First-principles data

r2SCAN+rVV10 predicts that a Si dangling bond (backed by three Si, a centre of the Pb family) near the interface of Si(001) surface covered with SiO₂ (0.9 Å into the Si from interface 1, total charge 0, reaction: Si• + H2 → Si-H + H) (remark: one path at one site in one model; the released atom ends up bonded, not free; the products have a lower arrangement; the same calculation in HSE06 missed its lab check) has an energy of the reaction-path end point relative to the neutral dangling bond and H₂ at infinite separation of 0.19 eV.